| compound | symmetry | system | functional | remark | result |
|---|---|---|---|---|---|
| 2H-SnS2 | P-3m1 | Sb substituting for Sn, 1 in 9 | PBE+D3(BJ) | doubtful | net magnetic moment of the simulation cell (spin only) 0.479 μ_B; largest local magnetic moment (spin contribution) 0.072 μ_B |
| orthorhombic Na₃Ag₂F₅ | #71 | F-site O (OF) (site 1 of 3), doped with 20% oxygen | DFT (PBE) | doubtful | net magnetic moment of the simulation cell (spin only) 0.388 μ_B; largest local magnetic moment (spin contribution) 0.231 μ_B |
| beta-germanium nitride | #176 | neutral native Ge interstitial (Geᵢ), supercell of 42 atoms | DFT (PBE) | doubtful: the moment doesn't fit the electron count, so bands are partly filled on this k-mesh | net magnetic moment of the simulation cell (spin only) 0.778 μ_B; largest local magnetic moment (spin contribution) 0.144 μ_B |
| Al6P2AsSb3 | Pmm2 | neutral Al-on-P antisite (site 2 of 2), 24-atom cell | DFT (r2SCAN) | doubtful: the moment doesn't fit the electron count, so bands are partly filled on this k-mesh | net magnetic moment of the simulation cell (spin only) 1.5 μ_B; largest local magnetic moment (spin contribution) 0.195 μ_B |
| monoclinic Al₄P₃As | #6 | neutral native P interstitial (Pᵢ), supercell of 32 atoms | DFT (PBEsol) | doubtful | net magnetic moment of the simulation cell (spin only) 0.333 μ_B; largest local magnetic moment (spin contribution) 0.040 μ_B |
| trigonal Cs₃P₂Cl₉ | #164 | neutral missing P atom (VP), supercell of 28 atoms | vdW-DF-C09 | doubtful | net magnetic moment of the simulation cell (spin only) 0.993 μ_B |
| tsumoite (bismuth monotelluride) | - | neutral missing Bi atom (VBi) (site 1 of 3), supercell of 36 atoms | PBE+D3(BJ) | doubtful: the moment doesn't fit the electron count, so bands are partly filled on this k-mesh | net magnetic moment of the simulation cell (spin only) 1.429 μ_B; largest local magnetic moment (spin contribution) 0.150 μ_B |
| orthorhombic NaMgVO₄ | #63 | neutral vanadium antisite on the Mg site, supercell of 28 atoms | PBEsol+U | - | net magnetic moment of the simulation cell (spin only) 2.998 μ_B; largest local magnetic moment (spin contribution) 2.476 μ_B |
| orthorhombic Al₃BN₄ | #36 | neutral missing B atom (VB), supercell of 32 atoms | DFT (PBE) | doubtful: the moment doesn't fit the electron count, so bands are partly filled on this k-mesh | net magnetic moment of the simulation cell (spin only) 2.5 μ_B; largest local magnetic moment (spin contribution) 0.393 μ_B |
| monoclinic GeSi₂N₄ | #9 | neutral missing N atom (VN) (site 1 of 4), supercell of 28 atoms | DFT-LDA | doubtful | net magnetic moment of the simulation cell (spin only) 0.486 μ_B; largest local magnetic moment (spin contribution) 0.108 μ_B |
| hexagonal CrVS₄ | #187 | neutral Cr antisite on the vanadium site (Cr_V), supercell of 24 atoms | PBE+D3(BJ) | doubtful | net magnetic moment of the simulation cell (spin only) 0.642 μ_B |
| MgCdZn2O4 | Amm2 | Ag substituting for Cd, 1 in 4 | DFT (PBEsol) | - | net magnetic moment of the simulation cell (spin only) 1 μ_B; largest local magnetic moment (spin contribution) 0.288 μ_B |
| monoclinic HZO | #11 | neutral missing Hf atom (VHf), supercell of 24 atoms | DFT (PBEsol) | doubtful | net magnetic moment of the simulation cell (spin only) 0.000 μ_B; largest local magnetic moment (spin contribution) 0.000 μ_B |
| monoclinic silica | #5 | O-site N (NO) (site 5 of 5), doped with 6.25% nitrogen | DFT (PBE) | - | net magnetic moment of the simulation cell (spin only) 1 μ_B; largest local magnetic moment (spin contribution) 0.283 μ_B |
| AlPS2Se2 | P-4 | neutral P interstitial, 24-atom cell | r2SCAN+rVV10 | doubtful | net magnetic moment of the simulation cell (spin only) 0.331 μ_B; largest local magnetic moment (spin contribution) 0.055 μ_B |
| orthorhombic tantalum pentoxide | #65 | O-site N (NO) (site 1 of 3), 1 in every 20 substituted | DFT (PBE) | - | net magnetic moment of the simulation cell (spin only) 1 μ_B; largest local magnetic moment (spin contribution) 0.568 μ_B |
| hexagonal Li₂ZnVO₄ | #187 | neutral missing vanadium atom (Va_V), supercell of 32 atoms | LDA+U | - | net magnetic moment of the simulation cell (spin only) 0.001 μ_B; largest local magnetic moment (spin contribution) 0.001 μ_B |
| MnBi2Se2Te2 | P1 | neutral Te interstitial, 28-atom cell | DFT-LDA | - | net magnetic moment of the simulation cell (spin only) 0.000 μ_B; largest local magnetic moment (spin contribution) 4.356 μ_B |
| Mg3PAs | Pmm2 | neutral Mg vacancy (site 1 of 3), 30-atom cell | PBE+D3 | doubtful: the moment doesn't fit the electron count, so bands are partly filled on this k-mesh | net magnetic moment of the simulation cell (spin only) 0.587 μ_B; largest local magnetic moment (spin contribution) 0.106 μ_B |
| 1T-hafnium diselenide | - | Hf-site Nb (NbHf), 1 in every 9 substituted | r2SCAN+D3(BJ) | - | net magnetic moment of the simulation cell (spin only) 1 μ_B; largest local magnetic moment (spin contribution) 0.540 μ_B |
| trigonal ZrSn₃S₄Se₄ | #156 | S-site Sb (SbS) (site 1 of 4), 1 in every 12 substituted | PBE+D3(BJ) | doubtful: the moment doesn't fit the electron count, so bands are partly filled on this k-mesh | net magnetic moment of the simulation cell (spin only) 0.750 μ_B; largest local magnetic moment (spin contribution) 0.098 μ_B |
| germanium selenide | - | Ge-site Al (AlGe) in a sheet, doped with 25% aluminum | PW91 | doubtful | net magnetic moment of the simulation cell (spin only) 0.231 μ_B; largest local magnetic moment (spin contribution) 0.169 μ_B |
| rhombohedral CdZnSSe | #160 | neutral missing Zn atom (VZn), supercell of 28 atoms | revPBE | doubtful: the moment doesn't fit the electron count, so bands are partly filled on this k-mesh | net magnetic moment of the simulation cell (spin only) 0.692 μ_B; largest local magnetic moment (spin contribution) 0.125 μ_B |
| Al2PAs | P3m1 | neutral H interstitial, 48-atom cell | r2SCAN+D4 | doubtful | net magnetic moment of the simulation cell (spin only) 0.382 μ_B; largest local magnetic moment (spin contribution) 0.017 μ_B |